- Ni3Fe3Cu2 (space group Cmmm): AM05 (remark: doubtful: it includes the strain energy of another functional's geometry) enthalpy of formation 0.05 eV/atom
- rhombohedral TiPt2Al4 (space group R-3m, No. 166): r2SCAN meta-GGA enthalpy of formation -0.94 eV/atom
- monoclinic MnNiSeS3 (space group Cm, No. 8): rev-vdW-DF2 enthalpy of formation -0.48 eV/atom
- hexagonal LaScCu4 (space group P6/mmm, No. 191): r2SCAN meta-GGA enthalpy of formation -0.22 eV/atom
- monoclinic ordered In0.5Al0.5Se (space group C2/c, No. 15): r2SCAN+rVV10 enthalpy of formation -0.79 eV/atom
- orthorhombic CdZn2O3 (space group Cmc2_1, No. 36): SCAN+rVV10 (remark: doubtful: it includes the strain energy of another functional's geometry) enthalpy of formation -1.50 eV/atom
- monoclinic La4PdPSeS (space group P2/m, No. 10): DFT (PBEsol) enthalpy of formation -1.59 eV/atom
- tetragonal Li3ZnSc8Ni4 (space group I4/mmm, No. 139): GAM enthalpy of formation -0.13 eV/atom
- monoclinic Y6As4PBi (space group C2/m, No. 12): HSE06 hybrid DFT (remark: doubtful: it includes the strain energy of another functional's geometry) enthalpy of formation -1.68 eV/atom
- orthorhombic AgCuNiSn (space group Ama2, No. 40): DFT-LDA (remark: doubtful: it includes the strain energy of another functional's geometry) enthalpy of formation -0.02 eV/atom
- La2PdGa (space group P4/mmm): PET-OMat-S (machine-learned potential) enthalpy of formation -0.65 eV/atom
- tetragonal Sr2BiF2 (space group I4/mmm, No. 139): SOGGA (remark: doubtful: it includes the strain energy of another functional's geometry) enthalpy of formation -2.68 eV/atom